Calculated properties

Q: What does r2SCAN+rVV10 give for a surface W atom (bonded to 10 W, and to C of the adsorbate; 0.1 Å above the adsorbate-free surface's top heavy atom; one of 2 alike) beside the adsorbed product of the step CoCp(CO)2 → Co(C5H5)(CO)* + CO* on uncovered (110) face of tungsten (coverage = 0.88/nm2) (remark: the product may have lower forms)?
A: The shortest W–W bond length is 2.71 angstrom, the max. W-W bond distance is 3.18 angstrom and the W(surface)-C(adsorbate) bond distance is 1.99 angstrom.